Calculated properties

Crystal, Symmetry, Theory, Remark, Formation energy [eV/atom]
SrTlVO4, "P212121, #19", PBE+U, -, -2.52
LiBiO3, R-3c, WC, doubtful: it includes the strain energy of another functional's geometry, -1.24
TaSbO5, "Pmmm, #47", DFT (PBEsol), -, -2.04
Sc4InN5, C2/m, SevenNet-l3i5 (machine-learned potential), -, -1.50